At the r²SCAN level, N3Sr2Ta (C2/c) shows a total (electronic + ionic) dielectric constant ε_0 for screening of a point charge of 14.1.